[r²SCAN+rVV10] TiNbC (P3m1): max. atomic moment = 0.18 Bohr magnetons, magnetic polarization J = 0.19 T, absolute DOS spin polarization at EF = 41 %, energy of the lowest non-ferromagnetic order relative to the ferromagnetic state = 8 meV per magnetic atom
[DFT (r2SCAN)] Ac2AgO4 (I4/mmm): magnetization M = 0.0 Bohr magnetons per atom
[DFT-PBE] triclinic Zr2WO7 (P-1, no. 2): computed VBM–CBM gap = 2.8 eV
[DFT (r2SCAN)] cubic RbPtF3 (Pm-3m, no. 221): cell volume per atom = 17 Å³ per atom
[hybrid DFT (HSE06)] orthorhombic CsHgIrF6 (Imma, no. 74): computed smallest direct band-gap energy Eg,dir = 2.44 eV
[PBEsol+DMFT at 600 K with a fixed double counting] Heusler Co2TiAl (Fm-3m): magnetic-ion share of the DMFT DOS at the gap edge where that share is smaller (0 if gapless or if a wide band sets the gap) = 0.0 %
[DFT-PBE] tetragonal Zr4SiBi2 (I4/mcm, no. 140): ΔEf = -0.6 eV per atom
[DFT-PBE] rhombohedral NaNiFeF6 (R3, no. 146): cell volume per atom = 13 Å³ per atom
[GW (G0W0 from r²SCAN)] Pt4Se3Cl2 (C2/c), start: r²SCAN: computed VBM–CBM gap = 1.4 eV
[r²SCAN+rVV10] triclinic Th(SeO3)F2 (P-1, no. 2): cell volume per atom = 14 Å³ per atom
[r²SCAN+U] Sr2FeScO5 (Ima2): ΔEf = -3.0 eV per atom
[DFT (r2SCAN)] GdScBe2Si2 (P-3m1): ΔEf = -0.6 eV per atom
[r²SCAN+U] CsKCoO3 (Cmcm): max. atomic moment = 2.17 Bohr magnetons, magnetic polarization J = 0.00 T, energy of the lowest non-ferromagnetic order relative to the ferromagnetic state = -29 meV per magnetic atom
[DFT (r2SCAN)] trigonal Nb2Rh6B (P-3m1, no. 164): D_calc = 10.88 g/cm3, cohesive energy of the solid = 6.26 eV per atom, density of states at the Fermi level = 0.687 per eV per atom
[r²SCAN+U] Pb2TiReO6 (C2/m): max. atomic moment = 1.25 Bohr magnetons, magnetic polarization J = 0.00 T, energy of the lowest non-ferromagnetic order relative to the ferromagnetic state = -139 meV per magnetic atom
[r²SCAN+U fit to orders] orthorhombic CdMnVO4 (Imma, no. 74), transition: Curie: spin wave stiffness coefficient from exchange constants fitted to spin configurations = 19 meV Å²
[DFT (r2SCAN)] tetragonal KNbF6 (P42/mcm, no. 132): D_calc = 3.05 g/cm3, energy above the lowest-energy combination of other phases = -36 meV per atom, cohesive energy of the solid = 4.97 eV per atom
[DFT (r2SCAN)] rhombohedral MgSn2As2 (R-3m, no. 166): magnetization M = 0.0 Bohr magnetons per atom
[hybrid DFT (HSE06)] orthorhombic K2AuP (Cmcm, no. 63): ΔEf = -0.5 eV per atom
[DFT (r2SCAN)] SrV2F6 (P-31m): cell volume per atom = 15 Å³ per atom
[DFT (r2SCAN)] TaRhSn (P63/mmc): ΔEf = -0.3 eV per atom
[DFT (r2SCAN)] hexagonal LiOsO3 (P6322, no. 182): magnetization M = 0.0 Bohr magnetons per atom
[DFT (r2SCAN)] trigonal K2Al2As2O7 (P-3m1, no. 164): D_calc = 3.13 g/cm3, cohesive energy of the solid = 4.89 eV per atom
[hybrid DFT (HSE06)] rhombohedral PbMg(CO3)2 (R-3, no. 148): computed VBM–CBM gap = 5.8 eV
[r²SCAN+rVV10] monoclinic NbSe2I2 (C2/m, no. 12): computed smallest direct band-gap energy Eg,dir = 1.24 eV
[DFT (r2SCAN)] orthorhombic YAgS2 (P212121, no. 19): cell volume per atom = 22 Å³ per atom
[r²SCAN+rVV10] orthorhombic S2Cl2 (Fdd2, no. 43): magnetization M = 0.0 Bohr magnetons per atom
[DFT (r2SCAN)] SrMnSbF (P4/nmm): magnetization M = 0.0 Bohr magnetons per atom
[r²SCAN+rVV10] orthorhombic LiZnAuS2 (Pccm, no. 49): ΔEf = -0.7 eV per atom
[r²SCAN+D4] hexagonal Bi2Ge2Te5 (P-3m1): D_calc = 7.06 g/cm3, energy above the lowest-energy combination of other phases = 45 meV per atom; vs measured: density 7.17 g/cm³ (trigonal, 293 K, from X-ray cell)
[DFT (r2SCAN)] orthorhombic RbSrBr3 (Pnma, no. 62): optical dielectric constant calculated with r2SCAN = 2.72
[hybrid DFT (HSE06)] CoAsS3 (Pnma): computed VBM–CBM gap = 1.7 eV